First-principles data

- triclinic Sc3Ge6SbTe12(10-1) surface (space group P-1, No. 2): r2SCAN surface energy 0.23 J/m2
- hexagonal Ti8ScB18 (space group P6/mmm, No. 191): r2SCAN magnetic moment 0.00 μB/atom
- trigonal GaTm2SiSe4 (space group P-3m1, No. 164): r2SCAN density 5.85 g/cm³, energy above competing phases 77 meV/atom
- triclinic V5TaBiGdO18 (space group P1, No. 1): r2SCAN (remark: the magnetic order is undecided) magnetic moment 0.27 μB/atom